Relaxed structures from a DFT study of the etch step HF(g) → F (on 1 Ta) + H (on 1 OH) (HF splitting its H-F bond, starting over Ta and O) on amorphous Ta2O5 with 4.7 OH per nm²

They can include metastable forms, forms that only their symmetry keeps from distorting, and reference structures, such as a clean host or a free molecule. Many lattices were held, and may come from another functional. Learned potentials proposed many of the starting structures, and made any amorphous part.

A slab (1 F, 13 H, 66 O and 24 Ta atoms), relaxed in r2SCAN+rVV10 with the first 49 atoms held:
104
Lattice="11.1278 0 0 -0.443 11.4116 0 0 0 25" pbc="T T F"
H 3.724 9.519 6
H 2.882 7.387 6.176
O 2.842 9.295 6.318
O 2.924 6.495 6.567
H 0.595 9.244 6.573
H 1.854 0.684 7.546
O 0.745 9.534 7.479
H 6.773 5.905 7.679
O 9.882 7.999 7.74
O 7.698 6.181 7.752
O 4.599 10.291 7.785
O 2.536 0.328 8.125
O 4.84 5.154 8.054
Ta 2.679 9.712 8.248
Ta 3.183 6.081 8.387
O 7.596 0.341 8.471
O 9.711 10.951 8.577
H 5.228 4.593 8.747
O 1.61 5.16 8.701
O 10.525 2.332 8.774
O 10.202 5.142 8.752
Ta 9.133 6.652 8.841
O 3.209 7.957 8.753
Ta 5.841 0.005 9.033
O 1.934 2.64 8.963
Ta 10.502 9.309 9.037
O 4.866 1.625 9.154
Ta 9.224 1.087 9.33
Ta 0.371 3.85 9.551
O 7.918 2.576 9.663
O 1.227 9.525 9.707
Ta 3.028 1.444 9.814
O 8.508 8.423 9.819
O 3.427 10.754 9.916
O -0.254 7.551 10.129
O 3.652 5.793 10.381
O 8.093 5.995 10.474
O 5.946 4.169 10.618
O 5.814 10.594 10.649
Ta 7.89 4.029 10.814
O 9.86 3.814 10.904
O 9.649 0.663 11.041
O 5.704 8.032 10.97
O 10.435 9.963 11.014
O 1.763 1.004 11.234
O 3.557 2.826 11.165
O 1.224 3.877 11.188
Ta 7.494 7.897 11.373
O 2.809 8.551 11.393
Ta 4.328 4.613 11.558
Ta 0.79 8.428 11.562
Ta 4.363 9.533 11.554
Ta 0.214 0 12.231
O 1.257 6.771 12.436
O -0.04 2.035 12.539
O 7.714 9.395 12.474
O 3.768 11.148 12.521
O 8.003 3.518 12.593
Ta 1.952 2.714 12.715
O 10.23 8.08 12.739
O 0.999 9.998 12.713
O 5.377 5.531 12.867
Ta 10.04 3.585 12.989
O 2.927 4.585 12.973
O 9.978 5.425 12.969
O 7.704 6.811 12.993
O 4.902 8.996 13.323
O 3.574 2.233 13.638
O 9.674 11.111 13.696
O 1.587 0.875 13.788
O 0.798 3.916 13.86
Ta 1.751 5.838 14.039
Ta 3.426 0.333 14.085
Ta 9.639 6.981 14.096
Ta 8.179 10.134 14.195
Ta 6.506 5.91 14.328
O 3.057 7.161 14.311
O 6.636 11.21 14.256
O 9.399 3.097 14.735
O 0.141 6.611 14.932
O 2.853 9.976 14.926
O 8.654 8.451 14.966
Ta 4.142 8.586 15.008
O 8.333 5.606 15.13
O 6.245 4.237 15.225
O 5.665 7.191 15.279
O 4.715 0.741 15.488
Ta 7.957 3.636 15.832
O 2.379 5.325 15.882
Ta 6.411 0.172 16.094
O 7.292 1.925 16.161
O 5.285 9.678 16.162
O 7.953 10.678 16.196
H 1.889 4.671 16.39
H 3.045 6.713 16.657
O 3.385 7.64 16.836
H 8.232 10.088 16.903
H 5.431 9.075 17.436
O 8.466 4.106 17.588
H 3.968 7.672 17.617
O 6.334 0.121 18.001
H 8.345 3.552 18.365
F 5.395 8.666 18.352
H 5.725 10.78 18.581
